Simulation summary

Crystal  Symmetry  Case  Functional  Remark  Result
As<sub>4</sub>Ba<sub>2</sub>HfRh<sub>2</sub>Ti  C222  -  PET-OMAD-S (machine-learned potential)  -  E<sub>f</sub> -0.96 eV atom⁻¹
Y2SiMoO8  I-4  on the lattice of Y2GeMoO8  CHGNet 0.3.0+D3(BJ) (machine-learned potential)  without LO-TO splitting  maximum zone-center phonon frequency (no LO-TO splitting) 840 1/cm
KTlCu4Nb2S8  Pm  -  hybrid DFT (HSE06)  -  highest Gamma-point phonon wavenumber of the calculated cell 455.7 1/cm
strontium calcium zinc arsenide SrCaZnAs<sub>2</sub>  Cmc2<sub>1</sub>  -0.8% equibiaxial strain in (100)  hybrid DFT (HSE06)  -  calculated band gap 1.30 eV